Within LDA, a (100) slab of MgSnN<sub>2</sub> (#33) (8.9 Å film) is found to have a CBM depth below vacuum of 4.4 eV.

The (11-20) surface of LiBaP (P-6m2) (13.1 Å film) was studied in HISS, where its calculated minimum direct band gap equals 1.342 eV.